Formula & System & Method & Remark & Result \\
\hline
a-SiO$_{2}$ (4.1 Si-CH$_{3}$/nm²) & Cl atom (bonded to Ta; Cl-Ta 2.25 Å) of intact adsorbed TaCl5, adsorbate coverage of 0.69 per nm² & PBEsol ΔSCF on r2SCAN+rVV10 geometries & its lab check passed, but had no case like this; one small patch, and a learned potential made the glass & core-level Cl 2p3/2 binding energy (from the vacuum level of the adsorbate-free surface, calibrated to one measured line) 204.82 eV \\
bare, unpassivated (0001) surface of the α polymorph of Al$_{2}$O$_{3}$ & Cl atom (in Cl2Hf; bonded to Hf, and to Al of the surface; one of 2 alike) of the adsorbed product of the step HfCl3* → HfCl2* + Cl* (earlier: HfCl4 dissociates at its bond to Cl), adsorbate coverage of 0.73 per nm² & HSE06 ΔSCF on r2SCAN+rVV10 geometries & its lab check passed, but had no case like this; the product may have lower forms & core-level Cl 2p3/2 binding energy (from the vacuum level of the adsorbate-free surface, calibrated to one measured line) 205.13 eV \\
bare Ru(0001) & Cl atom (bonded to Mo, and to Ru of the surface; one of 2 alike) of intact adsorbed MoCl5, coverage 0.99 per nm² & RPBE ΔSCF on r2SCAN+rVV10 geometries & its lab check passed, but had no case like this & core-level Cl 2p3/2 binding energy (from the Fermi level, calibrated to one measured line) 198.69 eV \\
clean Ir(111) & Cl atom (in Cl2Si; bonded to Si, and to Ir of the surface) of reacted SiH2Cl2 (split into Cl2Si (on Ir) and 2 × H (on Ir)), adsorbate coverage of 0.98 per nm² & RPBE ΔSCF on r2SCAN+rVV10 geometries & its lab check passed, but had no case like this; other products may be lower & core-level Cl 2p3/2 binding energy (from the Fermi level, calibrated to one measured line) 198.85 eV \\
Si(100)-(2×1), with one H on each dimer atom & Cl atom (in BCl2; bonded to B; one of 2 alike) of the adsorbed product of the step Si-H* + BCl3 → Si-BCl2* + HCl, coverage 0.85 per nm² & r2SCAN ΔSCF on r2SCAN+rVV10 geometries & its lab check passed, but had no case like this; the product may have lower forms & core-level Cl 2p3/2 binding energy (from the vacuum level of the adsorbate-free surface, calibrated to one measured line) 204.71 eV \\
hydroxylated monoclinic HfO2(-111), with 2.3 terminal OH and 2.3 bridging OH per nm² & Cl atom (bonded to Al, and to Hf of the surface) of intact adsorbed AlMe2Cl, coverage 0.76 per nm² & PBEsol ΔSCF on r2SCAN+rVV10 geometries & its lab check passed, but had no case like this & core-level Cl 2p3/2 binding energy (from the vacuum level of the adsorbate-free surface, calibrated to one measured line) 203.73 eV \\
bare RuAl(110) surface & Cl atom (bonded to W) of intact adsorbed WOCl4, adsorbate coverage of 1.00 per nm² & PBEsol ΔSCF on r2SCAN+rVV10 geometries & its lab check passed, but had no case like this; at best metastable, as a reacted form is lower; a charge-transfer final state, so the main line may lie higher & core-level Cl 2p3/2 binding energy (from the Fermi level, calibrated to one measured line) 198.01 eV \\
p(2×1)-O/Mo(110) (0.5 ML, threefold hollow) & Cl atom (bonded to 3 Mo of the surface) of reacted SiMe3Cl (split into C3H9Si (on O) and Cl (on Mo)), adsorbate coverage of 0.89 per nm² & r2SCAN ΔSCF on r2SCAN+rVV10 geometries & its lab check passed, but had no case like this; other products may be lower & core-level Cl 2p3/2 binding energy (from the Fermi level, calibrated to one measured line) 198.94 eV \\